According to r2SCAN+rVV10, rock-salt LaSb (Fm-3m) has an ε$_1$ at 633 nm of 9.1 and an imaginary relative permittivity (2nk) at 633 nm of 9.0. According to r2SCAN, orthorhombic La-Ru-Pd compound La$_2$RuPd (Amm2) has an ε$_1$ at 633 nm of -0.48 and an imaginary relative permittivity (2nk) at 633 nm of 22. At the r2SCAN level, hexagonal barium yttrium palladium boride (BaYPd$_8$B$_2$) (P6/mmm) shows an ε$_1$ at 633 nm of -1.4 and an imaginary relative permittivity (2nk) at 633 nm of 22. At the r2SCAN level, monoclinic iridium palladium germanide (IrPd$_3$Ge$_4$) (Pm) shows an ε$_1$ at 633 nm of 5.5 and an imaginary relative permittivity (2nk) at 633 nm of 21.